First-principles data

rev-vdW-DF2 predicts that the band of the rock of BH2 bonded to two Si (one mode per cell) at the reacting site after the step BH3(g) + H* → BH2* + H2(g) (at a surface Si atom) on H-covered Si(001)-2×1 (2.4 nm² cell) (remark: the product may have lower forms) has a harmonic frequency ω of 541 cm^-1.
DFT (PBEsol) predicts that the band of the rock of CH3 bonded to N (mixed with the Hf-N stretch of N bonded to two C and Hf; the 4th highest in wavenumber of 4 such; one mode per cell) at the reacting site after the step N-H* + HfCp(NMe2)3 → N-Hf(C5H5)(NMe2)2* + HNMe2 on β-Si3N4(0001) with 6.0 NH2 and 6.0 NH per nm² (1.5 nm² cell) (remark: such values missed their lab check in r2SCAN+rVV10; the product may have lower forms; less sure, as it couples to atoms that were held) has a harmonic frequency ω of 516 cm^-1.
PBEsol at r²SCAN's lattice gives interstitial H next to a F atom occupying an O lattice site in corundum (Al2O3) (charge 0, C1 symmetry, local vibrational mode: the 2nd highest of 3) an ω_harm (80-site cell, 1 k-point) of 1306 cm^-1.
ωB97X-D3(BJ) predicts that gaseous SbCl2I (name: dichloroiodoantimony) has a vibrational wavenumber in the harmonic approximation (mode 1 out of 6, lowest first) of 95 cm^-1, a vibrational wavenumber in the harmonic approximation (mode 2 out of 6, lowest first) of 108 cm^-1, a vibrational wavenumber in the harmonic approximation (mode 3 out of 6, lowest first) of 139 cm^-1, a vibrational wavenumber in the harmonic approximation (mode 4 out of 6, lowest first) of 230 cm^-1, a vibrational wavenumber in the harmonic approximation (mode 5 out of 6, lowest first) of 376 cm^-1 and a vibrational wavenumber in the harmonic approximation (mode 6 out of 6, lowest first) of 390 cm^-1.
rev-vdW-DF2 predicts that the band of the N-C stretch of CH3 bonded to N (mixed with the C-C stretch of CH3 bonded to C; 2 modes per cell) at the reacting site after the step O-H* + O-Hf(NEtMe)3* → (O)2Hf(NEtMe)2* + HNEtMe (earlier: Hf(NEtMe)4 binds at O-H and loses NEtMe as HNEtMe) on amorphous SiO2 with 4.1 OH per nm² (1.5 nm² cell) (remark: such values missed their lab check in r2SCAN+rVV10; one small patch, and a learned potential made the glass; the product may have lower forms) has an ω_harm (intensity-weighted mean) of 967 cm^-1.
RPBE at r²SCAN's lattice gives interstitial H in bromellite (BeO) (charge -1, C3v symmetry, local vibrational mode: the highest of 2, 2-fold degenerate) a harmonic frequency ω of 2036 cm^-1.
r²SCAN+rVV10 predicts that the band of the Si-H stretch of SiH3 bonded to C (the higher in wavenumber of 2 such; one mode per cell) at the reacting site after the step SiH4(g) → SiH3* + H* (at two bonded surface atoms (bare Si and bare C)) on otherwise hydrogen-covered (11-20) face of 4H-SiC (computational cell 1.1 nm² in area) (remark: the product may have lower forms) has a harmonic frequency ω of 2275 cm^-1, a band position with Morse anharmonic correction of 2196 cm^-1 and a harmonic wavenumber after deuteration (H → D) of 1637 cm^-1.
r²SCAN+rVV10 predicts that a gain peak (mostly the antisymmetric deformation of CH3 bonded to C) in the infrared difference spectrum (after less before, reacting groups only, field normal to the surface, 20 cm-1 line width) of the step Ge-H* + Hf(NEtMe)4 → Ge-Hf(NEtMe)3* + HNEtMe on H-passivated Ge(100)-2×1 surface made up of H–Ge–Ge–H dimers (computational cell 1.3 nm² in area) (remark: the product may have lower forms) has a harmonic frequency ω of 1475 cm^-1.
HSE06 at r²SCAN's lattice gives an Al atom occupying a Zn lattice site in InGaZnO4 in P2/m, no. 10 (Ga and Zn ordered in rows, charge +1, Cs symmetry, local vibrational mode: the 2nd highest of 2) (remark: its lab check passed, but had no case like this; may lie within the host's longitudinal optical band) a harmonic frequency ω of 725 cm^-1.
r²SCAN+rVV10 gives the band of the wag of NH2 bonded to two Ru (one mode per cell) at the reacting site after the step NH3 → NH2* + H* (NH3 dissociates at a bond to H) on pristine Ru(0001) slab (computational cell 1.0 nm² in area) (remark: such values missed their lab check in r2SCAN+rVV10; the product may have lower forms) a harmonic frequency ω of 724 cm^-1 and a harmonic wavenumber after deuteration (H → D) of 562 cm^-1.
ωB97X-D3(BJ) predicts that gaseous ClCO (name: chloroformyl radical) has a vibrational wavenumber in the harmonic approximation (mode 1 out of 3, lowest first) of 390 cm^-1, a vibrational wavenumber in the harmonic approximation (mode 2 out of 3, lowest first) of 623 cm^-1 and a vibrational wavenumber in the harmonic approximation (mode 3 out of 3, lowest first) of 1965 cm^-1.
r²SCAN+rVV10 predicts that the band of the antisymmetric N-H stretch of weakly hydrogen-bonded NH2 bonded to Al (6 modes per cell) on AlN(0001), with NH2 on three in four of the top Al atoms and NH3 on the rest (1.0 nm² cell) (remark: the slab has an unscreened polarization field) has an ω_harm (intensity-weighted mean) of 3581 cm^-1 and a harmonic wavenumber after deuteration (H → D) of 2637 cm^-1.